Computed values

aqueous cleavage of the Si-O bond of Si(OH)2-O in the ring Si(OH)2O(SiH2O)4 (a cluster model of SiO2) by HF2⁻ with NH4⁺, 1 M pre-complexed etchant, +3 explicit H2O, associative route / PBE0-D3(BJ)/SMD//B3LYP-D4 (remark: this method missed its lab check) / Gibbs free energy barrier at 25 °C (largest rise from the reactants or any preceding minimum) 45.7 kJ/mol / common logarithm of the transition-state theory (TST) rate per bond per second with 1 molar pre-associated etchant at 25 °C 4.8
aqueous cleavage of the As-O bond of As(OH)2-OAs(OH)2 (a cluster model of the native oxide of a III-V compound of As) by OH⁻, 3 additional explicit H₂O, etchant at 1 mol L⁻¹, associative reaction path / LC-ωPBE-D3(BJ)/SMD//B3LYP-D4 (remark: this method missed its lab check) / Gibbs free energy barrier at 25 °C (largest rise from the reactants or any preceding minimum) 50.9 kJ/mol / per-bond log10 TST rate (rate in s⁻¹) for 1 M etchant at T = 25 °C 3.9
the aqueous cleavage of the Si-O bond of Si(OH)3-OGa(OH)2(H2O) (a cluster model of a silicate of Ga) by water (helped by H3PO4), 3 further explicit waters, etchant at 1 mol/L, associative path / ωB97M-V/SMD//B3LYP-D4 (remark: this method missed its lab check; B3LYP-D4 and ωB97M-V disagree, so the saddle may be misplaced; the metal has fewer neighbors than in many solids, so may react far more easily than its film; the metal may hold too few waters; forms with a further bridge, which can be much lower, were left out) / Gibbs free energy barrier at 25 °C (largest rise from the reactants or any preceding minimum) 63.8 kJ/mol / per-bond log10 TST rate (rate in s⁻¹) for 1 M etchant at T = 25 °C 1.6
Ti–O bond cleavage in Ti(OH)3-OTi(OH)3 (a cluster model of TiO2) by F⁻ in aqueous solution, microsolvated by 2 extra waters, 1 mol/L etchant, metal binds the entering ligand first / ωB97M-V/SMD//B3LYP-D4 (remark: this method missed its lab check; the metal has fewer neighbors than in many solids, so may react far more easily than its film; the metal may hold too few waters; ωB97M-V's barriers on metals are below measured ones; forms with a further bridge, which can be much lower, were left out) / Gibbs free energy barrier at 25 °C (largest rise from the reactants or any preceding minimum) 41.4 kJ/mol / per-bond log10 TST rate (rate in s⁻¹) for 1 M etchant at T = 25 °C 5.5
Si–Si scission by aqueous HF/H3O⁺ in SiH(SiH3)(OH)-SiH3 (Si cluster model), extra explicit H2O: 3, etchant: 1 mol/L, preassociated, mechanism: associative, path: alternative to lowest found / r2SCAN-D4/SMD//B3LYP-D4 (remark: this method missed its lab check) / Gibbs free energy barrier at 25 °C (largest rise from the reactants or any preceding minimum) 113.2 kJ/mol
oxidation of the Si-Si bond in the SiGe cluster model Si(OH)3-Si(SiH3)2GeH3 by aqueous H2O2, pathway other than the lowest located, oxidation via two or more elementary steps, 3 additional waters treated explicitly, 1 molar etchant / ωB97M-V/SMD//B3LYP-D4 (remark: this method missed its lab check; probably too high, as this functional overestimates saddles with a long O-O bond) / Gibbs free energy barrier at 25 °C (largest rise from the reactants or any preceding minimum) 106.6 kJ/mol
aqueous-phase Si–N bond cleavage by H2O in the silicon nitride model cluster Si(OH)3-NHSiH3, without additional explicit water molecules, etchant 1 mol L⁻¹, direct path (no adduct) / r2SCAN-D4/SMD//B3LYP-D4 (remark: this method missed its lab check; ωB97M-V's Si-N barriers are far below those from measured etch rates) / Gibbs free energy barrier at 25 °C (largest rise from the reactants or any preceding minimum) 121.1 kJ/mol / log10 of the Eyring rate constant per bond (s⁻¹) in pure water at 25 °C -8.4
reaction of H3O⁺(aq) with the SiCN model cluster Si(OH)3-N(CH3)SiH3 that hydrolyzes the Si–N bond, 3 additional explicit H₂O, etchant at 1 mol L⁻¹, associative reaction path / LC-ωPBE-D3(BJ)/SMD//B3LYP-D4 (remark: this method missed its lab check; ωB97M-V's Si-N barriers are far below those from measured etch rates) / Gibbs free energy barrier at 25 °C (largest rise from the reactants or any preceding minimum) 36.2 kJ/mol / per-bond log10 TST rate (rate in s⁻¹) for 1 M etchant at T = 25 °C 6.5